Computed values

We ran r²SCAN on InGaZnO<sub>4</sub> (R3m) containing 1.4×10²¹ cm⁻³ of Y_In defects (11.1% of In sites) (Ga, Zn in separate layers, ordered array of neutral dopants, undoped-host r2SCAN cell, site point group Cs) (remark: not checked against measurements; the cell's shape limits the site symmetry) and found that its mean nearest-neighbour distance of yttrium is 2.269 Å, its shortest Y nearest-neighbor distance is 2.249 Å, its largest distance from Y to a nearest neighbor is 2.290 Å, its displacement Δr of Y relative to the host lattice site is 0.15 Å and its mean nearest-neighbour distance at the substitution site in the pristine host is 2.188 Å.